compound	symmetry	case	functional	result
monoclinic SnCO4	Cc, no. 9	-	SevenNet-l3i5 (machine-learned potential)	bulk modulus 41 GPa
hexagonal Ti4HgPbC2	P-6m2, no. 187	-0.5% biaxial strain in the (11-20) plane	DFT (PBEsol)	lattice strain Δd/d_0 of the (11-20) planes 0.266 %
tetragonal Na2CaNI	P4/mmm, no. 123	+1.5% uniaxial strain along [100]	PBE+D2	average volume per atom 22.0 Å3/atom
monoclinic Pt3Cd3Sn2	Pm, no. 6	+3% uniaxial strain along [001]	DFT (PBEsol)	unit cell dimension a 5.707 Å; unit cell dimension b 4.224 Å; crystallographic density D_x 12.42 g/cm³; mean nearest-neighbour (NN) spacing 2.707 Å; shortest Sn–neighbor distance in the first coordination shell 2.632 Å; mean transverse normal strain -0.938 %